[DFT (PBE)] Cr4Fe2C [Fd-3m]: lattice parameter along the a axis = 10.59 Å
[DFT-LDA] Ga6P4SbAs [Pm], -3.6% biaxial strain in the (001) plane, other dimensions held: hole effective mass (harmonic mean over directions) = 0.191 m0
[WC] yttrium oxyselenide [I4/mmm], at 3 GPa: computed direct band gap = 2.522 eV
[PET-MAD-S 1.6 (machine-learned potential)] rutile titanium(IV) oxide (remark: without LO-TO splitting): highest-frequency Γ mode without LO–TO splitting = 783 cm⁻¹ [measured: highest zone-centre phonon 826 cm⁻¹ (rutile, single crystal, B2g mode)]